Hf2Ga3 in Fdd2 (r2SCAN structure, axes c < a < b) was studied in LAK, where its average Fermi velocity equals 4.98 ×10⁵ m/s.
Within ωB97M-V//ωB97X-D3(BJ), the gas-phase dissociation AlH(NEt2) → AlH + NEt2 (remark: not checked against measurements) is found to have a bond dissociation energy (BDE) at 0 K of 2.24 eV.
C in-diffusion at Si-terminated Mo₃Si(110) (1.5 carbon atoms nm⁻², surface to subsurface (depth ≤ 2.15 Å), most stable site in each region) was studied in RPBE on rescaled rev-vdW-DF2 geometries (remark: not checked against measurements), where its overall ΔE‡ (no ZPE correction) equals 0.70 eV.
Within r²SCAN, a Na interstitial (Naᵢ) in 3C-silicon carbide is found to have a Bader charge on Na for defect charge state q = +1 of 0.73 e.
H₃PO₄-mediated Si–N bond breaking with H₃O⁺ participation in the Si(NH₂)₂F-NHSiH₃ cluster model of SiN_x in aqueous media (explicit solvation by 3 extra waters, 1 molar etchant in preassociated form, associative channel) was studied in PBE0-D3(BJ)/SMD//B3LYP-D4 (remark: this method missed its lab check; the change with temperature is unreliable; probably overstates the barrier, as another protonated group would leave first; ωB97M-V's Si-N barriers are far below those from measured etch rates), where its log10 of the reaction rate per bond in 1/s from the Eyring equation at 80 °C with the preassociated etchant complex at 1 M equals 5.6 and its log10 of the reaction rate per bond in 1/s from the Eyring equation at 160 °C with the preassociated etchant complex at 1 M equals 7.0.
the gas-phase dissociative ionization e⁻ + CuCl(py) → CuCl + pyridine⁺ + 2 e⁻ (py: pyridine) was studied in PBE0-D3(BJ)//ωB97X-D3(BJ) (remark: not checked against measurements), where its thermodynamic threshold energy at 0 K equals 10.87 eV.
Within r²SCAN, an O atom (bonded to 1 In and 2 Ga; 3.81 Å from the defect) at interstitial H (charge -1; as a hydroxyl; nearest metals Zn at 2.7 Å, In at 2.7 Å, Ga at 3.0 Å, Ga at 3.1 Å and In at 3.2 Å) in underdense amorphous InGaZnO₄ of density 5.24 g/cm³ (remark: such values missed their lab check; a learned potential made the glass; metals trap two of the electrons, and in HSE06 such forms are almost never as stable as charge +1; includes a lasting rearrangement of the glass) is found to have an oxygen-17 quadrupolar coupling C_Q of 5.71 MHz and an asymmetry η_Q of the quadrupole coupling tensor of 0.20.
the reaction Rh(EtCp)(chd)* → Rh(cyclo[CH2CHCHCHCHCH])(EtCp)* + H* on Rh(111) (chd: 1,3-cyclohexadiene) was studied in rev-vdW-DF2, where its C-H bond length in the transition state (breaking bond) equals 1.48 Å, its transition-state imaginary-mode wavenumber with immobile slab atoms, sign dropped equals 828 1/cm, its net Bader charge of the adsorbate at the transition state equals 0.16 e and its ZPVE correction to the forward barrier height equals -0.13 eV.